Calculated properties

| Formula | Symmetry | Functional | Result |
|---|---|---|---|
| Rh3PdSn2 | Pmc21 | r²SCAN | mean Bader charge (Rh) -0.45 e; mean Bader charge (Pd) -0.32 e; mean Bader charge (Sn) 0.83 e |
| Ba3Si2P4 | C2/c | r2SCAN+rVV10 | mean Bader charge (Ba) 1.37 e; mean Bader charge (Si) 1.42 e; mean Bader charge (P) -1.74 e |